First-principles data

formula & case & functional & remark & result \\
\hline
indium zinc oxide (amorphous, 1 In per 5 Zn) & Zn atom (bonded to 3 O; 3.72 Å from the defect) at an O vacancy (charge 0; the missing O was bonded to 4 Zn; nearest metals Zn at 1.6 Å, Zn at 1.7 Å, Zn at 1.8 Å, Zn at 2.0 Å and Zn at 3.4 Å) & r2SCAN & such values missed their lab check; a learned potential made the glass & quadrupole coupling C_Q of ⁶⁷Zn 51.2 MHz; field-gradient asymmetry η 0.43 \\
a-InGaZnO (In:Ga:Zn = 1:3:6) & Zn atom (bonded to 4 O at 1.92 to 2.11 Å) (the higher in coupling of 2 such), pristine structure from quench run 7 & HSE06 on r2SCAN geometries & such values missed their lab check; a learned potential made the glass & quadrupole coupling C_Q of ⁶⁷Zn 29.1 MHz \\
gallium zinc oxide (amorphous, 1 Ga per 5 Zn) & Zn atom (bonded to 4 O; 3.13 Å from the defect) at an O vacancy (charge +2; the missing O was bonded to 1 Ga and 2 Zn; nearest metals Zn at 1.8 Å, Zn at 1.8 Å, Ga at 2.9 Å, Zn at 3.1 Å and Zn at 3.5 Å) & HSE06 on r2SCAN geometries & such values missed their lab check; a learned potential made the glass & quadrupole coupling C_Q of ⁶⁷Zn -19.9 MHz \\
amorphous In-Zn oxide (In:Zn = 1:3) & Zn atom (bonded to 4 O; 3.94 Å from the defect) at an O vacancy holding one H (charge -1; as H on metal; the missing O was bonded to 2 In and 2 Zn; nearest metals Zn at 1.9 Å, In at 1.9 Å, Zn at 2.1 Å, In at 2.4 Å and Zn at 2.7 Å) & HSE06 on r2SCAN geometries & such values missed their lab check; a learned potential made the glass; it may ionize in a larger cell; metals trap two of the electrons, and in HSE06 such forms are almost never as stable as charge +1 & quadrupole coupling C_Q of ⁶⁷Zn -12.3 MHz \\